First-principles data

compound	symmetry	system	functional	remark	result
NiRuY₂ (110) surface	P4/mmm	4.7 Å film	PBEsol	doubtful	density of states within about 0.2 eV of the Fermi level 0.792 states/eV per atom
GeRh₂SiSr₂	P4mm	Eu substituting for Sr (next to 4 Rh and 4 Si), 1 in 8	SevenNet-0 (machine-learned potential)	doubtful: it relaxed to a cell whose proportions differ from the given one's by over 8%	substitution energy -0.19 eV